We ran r²SCAN+rVV10 on AlCl3 adsorbed on fluorinated α-Al2O3(0001), with 5.1 terminal F and 5.1 bridging F per nm² (coverage 0.73 per nm², intact) and found that its shortest bond from adsorbate Cl to surface Al is 2.24 Å, its shortest bond from adsorbate Al to surface F is 1.78 Å and its largest adsorption-induced change in Al-Cl bond length is 0.260 Å.